First-principles data

crystal, symmetry, theory, remark, result
hexagonal Ru (10-10) on a tetragonal BaO2 (001) substrate, -, r²SCAN+rVV10, -, shortest nearest-neighbor distance across the interface 1.95 Å; interfacial dipole 0.0419 eV
monolayer antimonene on TiN(110), -, r²SCAN+rVV10, the sheet didn't stay whole, unrelaxed W_sep 2.20 J/m^2; interlayer distance 2.45 Å; work function Φ of the contact 3.06 eV; vacuum level with the sheet relative to that without it 0.908 eV
Sc3Pt deposited on a-ZrO2, -, r²SCAN with HSE06 band edges, a learned potential made the glass; doubtful, φBp 4.30 eV
cubic RbCaF3 (110)/chalcopyrite AgAlTe2 (110) heterostructure, -, r²SCAN+rVV10 with HSE06 band edges, -, valence band offset (RbCaF3 relative to AgAlTe2) -5.14 eV; conduction band offset (RbCaF3 relative to AgAlTe2) 1.61 eV
"orthorhombic Ag3Sn (100) on a fcc Cu (100) substrate, lattice match 2", -, r²SCAN+rVV10, -, interface separation energy 2.58 J/m^2; shortest nearest-neighbor distance across the interface 2.60 Å; ΔΦ (Ag3Sn relative to Cu) -0.102 eV
P-3m1 CaMg2N2(10-11) on Fm-3m YN(100), -, r²SCAN+rVV10, -, interface separation energy 1.64 J/m^2; shortest nearest-neighbor distance across the interface 2.10 Å; interfacial dipole -0.556 eV
rutile-structured ZnF2 (100)–Pt (001) interface, -, r²SCAN+rVV10, -, interfacial distance 2.03 Å
"fcc Ni (100) on a fcc Cu (110) substrate, lattice match 4", -, r²SCAN+rVV10, -, interface separation energy 4.06 J/m^2; shortest nearest-neighbor distance across the interface 2.38 Å; ΔΦ (Ni relative to Cu) 0.509 eV
KLaO2, "R-3m, No. 166", HSE06, -, computed Eg^dir 5.23 eV; computed energy gap including spin-orbit interaction 5.15 eV
Fm-3m KCl(110) on C2221 Y3TaO7(100), -, r²SCAN+rVV10 with HSE06 band edges, -, valence band offset (KCl relative to Y3TaO7) -0.495 eV; conduction band offset (KCl relative to Y3TaO7) 1.03 eV
In0.6875Ga0.3125As/AlAs0.375Sb0.625 on In0.625Al0.375As(001), -, HSE06 + SOC, -, conduction band offset (AlAs0.375Sb0.625 relative to In0.6875Ga0.3125As) 1.09 eV; valence band offset (In0.6875Ga0.3125As relative to AlAs0.375Sb0.625) -0.0723 eV; computed band gap of In0.6875Ga0.3125As 0.464 eV; computed band gap of AlAs0.375Sb0.625 1.48 eV
P-6m2 LiPd(10-11) on Pmc21 AlGaN2(010) [wurtzite (10-10)], -, r²SCAN+rVV10, this method failed a lab check: work of separation, interface separation energy 1.95 J/m^2